Calculations on Al2SiTe [Pna2_1] with r2SCAN yield a mass per unit volume of 3.29 g/cm3, a formation energy ΔE_cp relative to the most competing phases of 44 meV per atom and an E_coh of 3.72 eV per atom.
Calculations on ZrGe2O6 [Pbcn] with r2SCAN yield a mass per unit volume of 6.15 g/cm3, a formation energy ΔE_cp relative to the most competing phases of 30 meV per atom and an E_coh of 5.80 eV per atom.
With r2SCAN, we obtain for Ni7PdGe8 [P-1] a mass per unit volume of 8.34 g/cm3, a formation energy ΔE_cp relative to the most competing phases of 13 meV per atom, an E_coh of 4.50 eV per atom and a N(E_F) of 0.30 per eV per atom.
Calculations on Nd3Rh3Si [C2/m] with r2SCAN yield a mass per unit volume of 8.36 g/cm3, a formation energy ΔE_cp relative to the most competing phases of 32 meV per atom and a N(E_F) of 0.50 per eV per atom.